{"formula": "InPt2", "sg": "P63/mmc, #194", "case": "at 15 GPa", "xc": "HSE06", "density of states N(E) averaged over approximately EF ± 0.2 eV [states/eV per atom]": 0.203}
{"formula": "Al6CuIr3", "sg": "P3m1, #156", "case": "ε_biax = -2% in the (0001) plane", "xc": "r2SCAN", "density of states N(E) averaged over approximately EF ± 0.2 eV [states/eV per atom]": 0.343, "average in-plane stress (tensile positive) [GPa]": -6.440}
{"formula": "Ni3In", "sg": "Pm-3m", "case": "+3% shear strain between [001] and [110]", "xc": "HSE06", "density of states N(E) averaged over approximately EF ± 0.2 eV [states/eV per atom]": 0.319, "electron spin polarization in an energy window around EF [%]": -4.51, "maximum spin magnetic moment on a single atom [μ_B]": 0.576, "energy difference ΔE with respect to the unstrained lattice [meV per atom]": 3.724, "shear stress component [GPa]": 3.002}
{"formula": "Ag3SH2", "sg": "Immm", "xc": "r2SCAN", "density of states N(E) averaged over approximately EF ± 0.2 eV [states/eV per atom]": 0.112}
{"formula": "AlCuCo", "sg": "I4mm, #107", "case": "-1.5% uniaxial strain parallel to [100]", "xc": "LAK", "density of states N(E) averaged over approximately EF ± 0.2 eV [states/eV per atom]": 0.448, "average electron speed at the Fermi level [10⁵ m/s]": 4.280}
{"formula": "ZnCaSr4", "sg": "P4/mmm, #123", "case": "-3.6% biaxial strain parallel to (001), zero out-of-plane strain", "xc": "optPBE-vdW", "density of states N(E) averaged over approximately EF ± 0.2 eV [states/eV per atom]": 1.085, "energy difference ΔE with respect to the unstrained lattice [meV per atom]": 14.11, "average in-plane stress (tensile positive) [GPa]": -1.515}
{"formula": "Cu2Ag2Ru3", "sg": "I4mm, #107", "xc": "r2SCAN", "density of states N(E) averaged over approximately EF ± 0.2 eV [states/eV per atom]": 0.940}
{"formula": "Li4SrP2", "sg": "Cmmm, #65", "xc": "LDA", "density of states N(E) averaged over approximately EF ± 0.2 eV [states/eV per atom]": 0.141}
{"formula": "Zn2PtMn", "sg": "I4/mmm, #139", "case": "at 3 GPa", "xc": "OFR2", "density of states N(E) averaged over approximately EF ± 0.2 eV [states/eV per atom]": 0.254, "average electron speed at the Fermi level [10⁵ m/s]": 7.751, "electron spin polarization in an energy window around EF [%]": -9.09, "maximum spin magnetic moment on a single atom [μ_B]": 3.596}
{"formula": "InNiMg5", "sg": "P4/mmm, #123", "case": "ε_biax = +0.75% in the (001) plane", "xc": "LDA", "density of states N(E) averaged over approximately EF ± 0.2 eV [states/eV per atom]": 0.401}
{"formula": "Ni4RhTa", "sg": "F-43m, #216", "xc": "optB88-vdW", "density of states N(E) averaged over approximately EF ± 0.2 eV [states/eV per atom]": 1.105}
{"formula": "CoFe5Mn2", "sg": "Imm2, #44", "xc": "PBEsol", "density of states N(E) averaged over approximately EF ± 0.2 eV [states/eV per atom]": 1.274}
{"formula": "Ba5In", "sg": "P4/mmm", "case": "-1% uniaxial strain along [100]", "xc": "LDA", "density of states N(E) averaged over approximately EF ± 0.2 eV [states/eV per atom]": 1.279}
{"formula": "MnCaAsH", "sg": "P4/nmm, #129", "case": "at 15 GPa", "xc": "PBEsol", "density of states N(E) averaged over approximately EF ± 0.2 eV [states/eV per atom]": 0.325, "electron spin polarization in an energy window around EF [%]": -18.71, "maximum spin magnetic moment on a single atom [μ_B]": 1.668, "magneto-crystalline anisotropy energy per atom (positive values indicate an easy axis) [meV per atom]": 0.071, "magnetocrystalline anisotropy energy per unit volume (positive values favor an easy axis) [MJ/m³]": 0.915, "orbital contribution to the magnetic moment of the most magnetic element [μ_B]": 0.026}
{"formula": "MnGaAl2", "sg": "I4/mmm", "xc": "HSE06", "density of states N(E) averaged over approximately EF ± 0.2 eV [states/eV per atom]": 0.385, "electron spin polarization in an energy window around EF [%]": -21.45, "maximum spin magnetic moment on a single atom [μ_B]": 4.047}
{"formula": "ordered Zr3Hg0.5Zn0.5", "sg": "Pm-3, #200", "xc": "r2SCAN", "density of states N(E) averaged over approximately EF ± 0.2 eV [states/eV per atom]": 0.861}
{"formula": "delta-Pd2Al3", "sg": "P-3m1", "case": "+2.25% shear strain between [0001] and [11-20]", "xc": "PBEsol", "density of states N(E) averaged over approximately EF ± 0.2 eV [states/eV per atom]": 0.232, "energy difference ΔE with respect to the unstrained lattice [meV per atom]": 1.638, "shear stress component [GPa]": 1.490}
{"formula": "Mo3Ti2", "sg": "R-3m, #166", "case": "at the lattice parameters of V2Mo3", "xc": "r²SCAN+SOC", "density of states N(E) averaged over approximately EF ± 0.2 eV [states/eV per atom]": 0.828}
{"formula": "Pt3ZrSr2Sb4", "sg": "P-4m2, #115", "case": "ε_biax = +2.4% in the (001) plane", "xc": "r²SCAN+rVV10", "density of states N(E) averaged over approximately EF ± 0.2 eV [states/eV per atom]": 0.406}
{"formula": "Zn6Sr", "sg": "P4/mmm, #123", "xc": "PBEsol", "density of states N(E) averaged over approximately EF ± 0.2 eV [states/eV per atom]": 0.489}
{"formula": "Al3NiSc2", "sg": "R-3m, #166", "xc": "TM", "density of states N(E) averaged over approximately EF ± 0.2 eV [states/eV per atom]": 0.745}
{"formula": "SnSi5C2", "sg": "Pmm2", "case": "+1.8% shear strain between [010] and [100]", "xc": "PBEsol", "density of states N(E) averaged over approximately EF ± 0.2 eV [states/eV per atom]": 0.282, "energy difference ΔE with respect to the unstrained lattice [meV per atom]": 0.857, "shear stress component [GPa]": 1.077}
{"formula": "Sn3S2Te4", "sg": "P3m1, #156", "case": "uniaxial strain ∥ [11-20]: +4.5%, transverse dimensions constant", "xc": "mBEEF", "density of states N(E) averaged over approximately EF ± 0.2 eV [states/eV per atom]": 0.228}
{"formula": "PtCo2Ge2", "sg": "P4/mbm", "xc": "r2SCAN", "density of states N(E) averaged over approximately EF ± 0.2 eV [states/eV per atom]": 0.617}
{"formula": "Nb (niobium metal)", "sg": "Pm-3n, #223", "xc": "PBEsol", "density of states N(E) averaged over approximately EF ± 0.2 eV [states/eV per atom]": 1.441, "polycrystalline shear modulus in the Voigt-Reuss-Hill approximation [GPa]": 3.34, "Young's modulus E in the Hill approximation [GPa]": 9.94, "C11 [GPa]": 195.9, "C12 [GPa]": 168.2, "C44 [GPa]": 0.50, "expt.": "Nb (Im-3m): shear modulus = 38 GPa (annealed); Nb (bcc, Im-3m): Young's modulus = 110 GPa"}
{"formula": "NiTi3Te6", "sg": "R-3, #148", "xc": "AM05", "density of states N(E) averaged over approximately EF ± 0.2 eV [states/eV per atom]": 0.632}
{"formula": "isoferroplatinum (Pt3Fe)", "case": "+0.8% uniaxial strain parallel to [111]", "xc": "r2SCAN", "remark": "not the ground state", "density of states N(E) averaged over approximately EF ± 0.2 eV [states/eV per atom]": 0.755, "average electron speed at the Fermi level [10⁵ m/s]": 4.172, "electron spin polarization in an energy window around EF [%]": -26.21, "maximum spin magnetic moment on a single atom [μ_B]": 3.515, "energy difference ΔE with respect to the unstrained lattice [meV per atom]": 0.825, "uniaxial stress σ (positive in tension) [GPa]": 2.294, "expt.": "unstrained Pt3Fe (Cu3Au type, Pm-3m): ordered moment = 3.3 μB (for Fe, 0 K, saturation moment)"}
{"formula": "NbAl2BaO6", "sg": "I-42m, #121", "case": "at 6 GPa", "xc": "PBEsol", "density of states N(E) averaged over approximately EF ± 0.2 eV [states/eV per atom]": 0.560}
{"formula": "Ti4C2PSe", "sg": "P-6m2, #187", "xc": "r²SCAN+SOC", "density of states N(E) averaged over approximately EF ± 0.2 eV [states/eV per atom]": 0.393}
{"formula": "SnPtZr6", "sg": "Pm-3, #200", "xc": "AM05", "density of states N(E) averaged over approximately EF ± 0.2 eV [states/eV per atom]": 0.930}
{"formula": "Sn3S4Te2", "sg": "P-3m1, #164", "xc": "r²SCAN+rVV10", "density of states N(E) averaged over approximately EF ± 0.2 eV [states/eV per atom]": 0.248}
{"formula": "SnNiAuAg", "sg": "P3m1, #156", "xc": "PBEsol", "density of states N(E) averaged over approximately EF ± 0.2 eV [states/eV per atom]": 0.403, "average electron speed at the Fermi level [10⁵ m/s]": 5.847}